Formula	Space group	Theory	Enthalpy of formation [eV atom⁻¹]
Ta$_4$W$_5$	P$\bar{3}$m1	PET-OMAD-S (machine-learned potential)	-0.09